the gas-phase abstraction Ru(CH2CHCH2)2(cod) + H → Ru(cyclo[CH2CH2CHCHCH2CHCHCH])(CH2CHCH2)2 + H2, cod: 1,5-cyclooctadiene by ωB97X-D3(BJ) -> net atomic charge of Ru in the first product by Hirshfeld partitioning 0.39 e, interatomic distance for the second product's new H-H bond 0.76 Å, Mayer bond order between the two newly bonded H atoms of the second product 1.00